| Compound | Space group | Case | Theory | Result |
|---|---|---|---|---|
| VS2 | P63/mmc | sheet, 4 layers | PBE+D3(BJ) | average nearest-neighbor distance 2.341 angstrom; thickness between the outermost atoms 20.48 angstrom; mean interlayer distance 5.831 angstrom |
| m-ZrO$_2$ (001) | - | 10.6 Å film | DFT (PBE) | average nearest-neighbor distance 2.015 angstrom; film thickness measured between the outermost atomic centers 10.06 angstrom; shortest interatomic contact 1.979 angstrom |